Simulation summary

We ran harmonic transition-state theory on RPBE//rev-vdW-DF2 on CH2C(O)O* dissociation into CH2* and CO2* on Mo(111) and found that its log10 kf(200 °C) in s⁻¹ is 0.8, its log10 kf(300 °C) in s⁻¹ is 3.0, its log10 kf(400 °C) in s⁻¹ is 4.6 and its log10 of the reverse reaction rate per site in s⁻¹ at unit coverages and 300 °C is 3.0.

We ran harmonic transition-state theory on optB88-vdW//rev-vdW-DF2 on the elementary step Ru(C2H5)F4* + * → Ru(C2H4)F4* + H* on Ru(0001) (remark: the same calculation in rev-vdW-DF2 missed its lab check on barriers) and found that its log10 kf(200 °C) in s⁻¹ is 5.0, its log10 kf(300 °C) in s⁻¹ is 6.3, its log10 kf(400 °C) in s⁻¹ is 7.2 and its log10 of the reverse reaction rate per site in s⁻¹ at unit coverages and 300 °C is 2.9.